1. GaN (P63mc) with Mn on 2.78% of the Ga sites (1.2×10²¹ cm⁻³), periodic array of neutral dopants, at the undoped r2SCAN lattice, site symmetry 3m, no spin-orbit coupling: HSE06 on r2SCAN geometries (remark: not checked against measurements) mean energy of the minority-spin Mn d level in the conduction band (above the valence band edge) 5.39 eV, bottom of the minority-spin Mn d level in the conduction band (above the valence band edge) 5.14 eV, top of the minority-spin Mn d level in the conduction band (above the valence band edge) 5.79 eV, filling of the minority-spin Mn d level in the conduction band 0.0 %, share on Mn of the minority-spin Mn d level in the conduction band 67 %